compound  space group  functional  remark  result
K$_{2}$AcPu$_{3}$O$_{12}$  C2/m, No. 12  r2SCAN+U  -  net magnetization 0.17 μB per atom
Sr$_{2}$PtGa$_{3}$  P$\bar{6}$m2, No. 187  r2SCAN  -  DOS at E$_{F}$ 0.59 per eV per atom
Ca$_{2}$Au$_{8}$Zn$_{3}$Ga  C222, No. 21  r2SCAN  -  imaginary dielectric function ε$_{2}$ (interband only) at 3 eV 7.7; imaginary dielectric function ε$_{2}$ (interband only) at 5 eV 5.0
C$_{21}$H$_{48}$N$_{3}$NaZn  P1, No. 1  r2SCAN+rVV10  -  valence-band separation E$_{v1}$ − E$_{v2}$ 0.49 eV
tetragonal Al8Fe4Nd  I4/mmm  r2SCAN  -  imaginary dielectric function ε$_{2}$ (interband only) at 3 eV 16; imaginary dielectric function ε$_{2}$ (interband only) at 5 eV 13
Y$_{3}$Sb$_{2}$As  I4/mmm, No. 139  r2SCAN+rVV10  metallic, and in good metals electrons carry most of the heat  B/G 1.55; longitudinal speed of sound 4.73 km s⁻¹; shear-wave speed c$_{s}$ 2.79 km s⁻¹; v$_{m}$ 3.09 km s⁻¹; Θ$_{D}$ 303 K; κ$_{min}$ 0.62 W/(m K)
Ca$_{3}$Au$_{2}$Al$_{9}$  Immm, No. 71  r2SCAN  -  hyperbolic bandwidth 0.00 eV; ⟨ε$_{2}$^inter⟩ (800–2500 nm) 34
La$_{4}$AuIn$_{12}$  Im$\bar{3}$m, No. 229  r2SCAN  -  average Bader volume of La 24.6 Å³; average Bader volume of Au 27.3 Å³; average Bader volume of In 26.9 Å³